DFT results

Calculations on VMnSb (space group P4/nmm) with DFT-r2SCAN yield a formation energy of -0.18 eV per atom.
With rev-vdW-DF2, we obtain for SrIF (space group P4/nmm) a formation energy of -2.97 eV per atom.
With r2SCAN+rVV10, we obtain for Ba$_2$AuSbO$_3$ (space group P3m1) a formation energy of -1.77 eV per atom.
With DFT-r2SCAN, we obtain for Hf$_3$Rh$_5$ (space group Pbam) a formation energy of -0.94 eV per atom.